Calculated properties

RbTaSI₃Cl (P1); PBEsol; shear modulus (Hill average) 6.09 GPa; Young's modulus (Hill average) 14.83 GPa; highest zone-centre vibration of the computed cell 438.1 cm⁻¹; Poisson's ratio (Hill average) 0.216; longitudinal speed of sound in a polycrystal 1.879 km/s; transverse speed of sound in a polycrystal 1.131 km/s
BaCaZnAs2 (Cmc21); r²SCAN; formation energy -1.20 eV per atom
SrCaBi₄O₈ (Cm), +2.4% (100) biaxial strain, out-of-plane dimension fixed; rVV10 (remark: without LO-TO splitting); highest zone-center phonon frequency 630 cm⁻¹
Fe₈B₃C (P422); r²SCAN; net magnetic moment 1.53 μB per atom